DFT results

crystal & system & theory & remark & bond length O-Al [Å] \\
\hline
a-Al2O3 (7.2 F/nm²) & surface O atom (bonded to 2 Al; 4.2 Å below the adsorbate-free surface's top heavy atom) beside intact adsorbed ZrCl4, coverage 0.90 per nm² & r2SCAN+rVV10 & one small patch, and a learned potential made the glass; the surface is metastable, as it has a lower form; a bond of the surface opens & 1.79 \\